DFT results

Task: estimate the r2SCAN meta-GGA result for ScAu$_3$ in P6$_3$/mmc.
Answer: unit-cell edge length a 5.939 Å, c 4.751 Å, theoretical density 14.55 g/cm^3, average nearest-neighbor distance 2.929 Å and average distance from Sc to its 12 nearest neighbors 2.949 Å

Q: What does PBE+D3(BJ) give for an atomically thin sheet of Ce$_2$TeI$_2$ (parallel-stacked bilayer, I on top of Ce)?
A: The unit-cell edge length a is 4.350 Å, the average nearest-neighbor distance is 3.145 Å, the thickness t measured between outermost atomic centres is 18.63 Å and the vertical separation of the two layer centers is 10.96 Å.

Task: estimate the PBE+D3(BJ) result for an atomically thin sheet of Bi$_2$Se$_2$Te (parallel-stacked bilayer, Se on top of Te).
Answer: unit-cell edge length a 4.213 Å, average nearest-neighbor distance 2.943 Å, thickness t measured between outermost atomic centres 16.98 Å and vertical separation of the two layer centers 9.687 Å

Q: What does DFT (PBE) give for ordered HgSe$_{0.5}$Te$_{0.5}$ in P3m1?
A: The unit-cell edge length a is 4.572 Å, the c is 7.488 Å, the theoretical density is 7.447 g/cm^3, the average nearest-neighbor distance is 2.760 Å and the average distance from Te to its 4 nearest neighbors is 2.852 Å.

Q: What does r2SCAN meta-GGA give for Al3Sn in I4/mmm?
A: The unit-cell edge length a is 4.205 Å, the c is 8.474 Å, the theoretical density is 4.426 g/cm^3, the average nearest-neighbor distance is 2.973 Å and the average distance from Sn to its 12 nearest neighbors is 2.981 Å.

Q: What does r2SCAN+D3(BJ) give for a sheet of InGaS2 (two layers, turned 180°, S over a hollow)?
A: The unit-cell edge length a is 3.713 Å, the average nearest-neighbor distance is 2.429 Å, the thickness t measured between outermost atomic centres is 12.87 Å and the vertical separation of the two layer centers is 7.973 Å.

Task: estimate the PBE+D3(BJ) result for an atomically thin sheet of platinum(IV) selenide (PtSe$_2$) (parallel-stacked bilayer, Se on top of Pt).
Answer: unit-cell edge length a 3.707 Å, average nearest-neighbor distance 2.516 Å, thickness t measured between outermost atomic centres 8.221 Å and vertical separation of the two layer centers 5.571 Å

Q: What does PBE+D3(BJ) give for an atomically thin sheet of WSTe (bilayer, 180° twist, S on top of Te)?
A: The unit-cell edge length a is 3.325 Å, the average nearest-neighbor distance is 2.525 Å, the thickness t measured between outermost atomic centres is 10.47 Å and the vertical separation of the two layer centers is 7.065 Å.

Task: estimate the r2SCAN+D3(BJ) result for an atomically thin sheet of ScSbTe$_3$ (bilayer, one layer rotated by 180°, Te directly above Te).
Answer: unit-cell edge length a 4.202 Å, average nearest-neighbor distance 2.932 Å, thickness t measured between outermost atomic centres 18.17 Å and vertical separation of the two layer centers 11.06 Å

Task: estimate the DFT (PBE) result for Li2CuGe in F-43m.
Answer: unit-cell edge length a 5.971 Å, theoretical density 4.681 g/cm^3, average nearest-neighbor distance 2.586 Å and average distance from Ge to its 8 nearest neighbors 2.586 Å

Task: estimate the DFT (PBEsol) result for KInOSe in Pmm2.
Answer: unit-cell edge length a 3.574 Å, unit-cell parameter b 4.177 Å, c 6.806 Å, theoretical density 4.068 g/cm^3, average nearest-neighbor distance 2.350 Å and average distance from In to its 2 nearest neighbors 2.117 Å

Task: estimate the DFT (PBEsol) result for ordered CdSe$_{0.5}$Te$_{0.5}$ in P3m1.
Answer: unit-cell edge length a 4.433 Å, c 7.257 Å, theoretical density 5.800 g/cm^3, average nearest-neighbor distance 2.675 Å and average distance from Cd to its 4 nearest neighbors 2.719 Å

Task: estimate the r2SCAN+D3(BJ) result for an atomically thin sheet of BiSbSTe$_2$ (parallel-stacked bilayer, Te on top of S).
Answer: unit-cell edge length a 4.185 Å, average nearest-neighbor distance 2.924 Å, thickness t measured between outermost atomic centres 18.23 Å and vertical separation of the two layer centers 11.01 Å

Q: What does rev-vdW-DF2 give for an atomically thin sheet of B$_2$CTe?
A: The unit-cell edge length a is 3.068 Å, the average nearest-neighbor distance is 1.802 Å and the thickness t measured between outermost atomic centres is 3.116 Å.

Q: What does DFT (PBE) give for Fe2NiB3 in Cmcm?
A: The unit-cell edge length a is 2.866 Å, the unit-cell parameter b is 7.310 Å, the c is 9.093 Å, the theoretical density is 7.072 g/cm^3, the average nearest-neighbor distance is 1.964 Å and the average distance from Ni to its 7 nearest neighbors is 2.143 Å.

Task: estimate the PBE+D3(BJ) result for an atomically thin sheet of HfSeTe (bilayer, one layer rotated by 180°, Te directly above Te).
Answer: unit-cell edge length a 3.806 Å, average nearest-neighbor distance 2.737 Å, thickness t measured between outermost atomic centres 9.851 Å and vertical separation of the two layer centers 6.474 Å

Task: estimate the rev-vdW-DF2 result for a sheet of GeSb2Se4.
Answer: unit-cell edge length a 3.991 Å, average nearest-neighbor distance 2.785 Å and thickness t measured between outermost atomic centres 10.52 Å

Experiment gives ZrN (NaCl type, Fm-3m) a density of 7.349 g/cm³ (X-ray density).
Q: What does DFT (PBEsol) give for zirconium(III) nitride (ZrN) in P6$_3$/mmc?
A: The unit-cell edge length a is 3.165 Å, the c is 5.441 Å, the theoretical density is 7.404 g/cm^3, the average nearest-neighbor distance is 2.278 Å and the average distance from N to its 6 nearest neighbors is 2.278 Å.

Q: What does r2SCAN+D3(BJ) give for TaNbS$_2$Te$_2$ in P3m1?
A: The unit-cell edge length a is 3.502 Å, the c is 13.16 Å, the theoretical density is 7.048 g/cm^3, the average nearest-neighbor distance is 2.578 Å and the average distance from S to its 3 nearest neighbors is 2.468 Å.

Task: estimate the PBE+D3(BJ) result for a sheet of WS2 (two layers, turned 180°, S over W).
Answer: unit-cell edge length a 3.156 Å, average nearest-neighbor distance 2.409 Å, thickness t measured between outermost atomic centres 9.237 Å and vertical separation of the two layer centers 6.084 Å

Q: What does r2SCAN+D3(BJ) give for a sheet of TaS2 (two layers, parallel, S over a deeper S)?
A: The unit-cell edge length a is 3.368 Å, the average nearest-neighbor distance is 2.466 Å, the thickness t measured between outermost atomic centres is 8.969 Å and the vertical separation of the two layer centers is 5.932 Å.

Q: What does PBE+D3(BJ) give for an atomically thin sheet of NiClBr (bilayer, 180° twist, Cl on top of Br)?
A: The unit-cell edge length a is 3.547 Å, the average nearest-neighbor distance is 2.445 Å, the thickness t measured between outermost atomic centres is 9.115 Å and the vertical separation of the two layer centers is 6.384 Å.

Task: estimate the PBE+D3(BJ) result for an atomically thin sheet of ordered InSe$_{0.5}$S$_{0.5}$ (parallel-stacked bilayer, Se on top of S).
Answer: unit-cell edge length a 3.933 Å, average nearest-neighbor distance 2.593 Å, thickness t measured between outermost atomic centres 14.22 Å and vertical separation of the two layer centers 8.939 Å

Task: estimate the DFT-LDA result for HfTiN2 in P-6m2.
Answer: unit-cell edge length a 3.007 Å, c 5.186 Å, theoretical density 10.40 g/cm^3, average nearest-neighbor distance 2.152 Å and average distance from N to its 6 nearest neighbors 2.167 Å

Task: estimate the PBE+D3(BJ) result for a sheet of MoSe2 (two layers, parallel, Se over Mo).
Answer: unit-cell edge length a 3.280 Å, average nearest-neighbor distance 2.527 Å, thickness t measured between outermost atomic centres 9.704 Å and vertical separation of the two layer centers 6.355 Å

Task: estimate the rev-vdW-DF2 result for an atomically thin sheet of plumbous bromide (PbBr$_2$) (parallel-stacked bilayer, Br on top of Pb).
Answer: unit-cell edge length a 4.405 Å, average nearest-neighbor distance 3.057 Å, thickness t measured between outermost atomic centres 9.808 Å and vertical separation of the two layer centers 6.413 Å

Task: estimate the PBE+D3(BJ) result for an atomically thin sheet of AsSbSe$_2$Te (bilayer, one layer rotated by 180°, Se directly above Se).
Answer: unit-cell edge length a 3.949 Å, average nearest-neighbor distance 2.768 Å, thickness t measured between outermost atomic centres 17.39 Å and vertical separation of the two layer centers 10.44 Å

Task: estimate the DFT (PBEsol) result for B$_2$AsSb in R3m.
Answer: unit-cell edge length a 3.543 Å, c 17.39 Å, theoretical density 5.752 g/cm^3, average nearest-neighbor distance 2.116 Å and average distance from As to its 4 nearest neighbors 2.126 Å

In experiments on BaZrO3 (Pm-3m), a = 4.19 Å and the density is 6.26 g/cm³ (pycnometry).
Task: estimate the DFT (PBE) result for cubic barium zirconium oxide.
Answer: unit-cell edge length a 4.231 Å, theoretical density 6.063 g/cm^3, average nearest-neighbor distance 2.291 Å and average distance from Zr to its 6 nearest neighbors 2.116 Å

Task: estimate the r2SCAN meta-GGA result for Re$_3$Ir in I4/mmm.
Answer: unit-cell edge length a 3.875 Å, c 7.752 Å, theoretical density 21.42 g/cm^3, average nearest-neighbor distance 2.740 Å and average distance from Ir to its 12 nearest neighbors 2.740 Å

Q: What does rev-vdW-DF2 give for an atomically thin sheet of tungsten(IV) selenide (WSe$_2$) (bilayer, 180° twist, Se above a hollow site)?
A: The unit-cell edge length a is 3.303 Å, the average nearest-neighbor distance is 2.545 Å, the thickness t measured between outermost atomic centres is 10.03 Å and the vertical separation of the two layer centers is 6.662 Å.

Q: What does DFT (PBE) give for Cu$_2$TlInSe$_4$ in I$\bar{4}$?
A: The unit-cell edge length a is 5.910 Å, the c is 11.93 Å, the theoretical density is 6.075 g/cm^3, the average nearest-neighbor distance is 2.508 Å and the average distance from Se to its 4 nearest neighbors is 2.574 Å.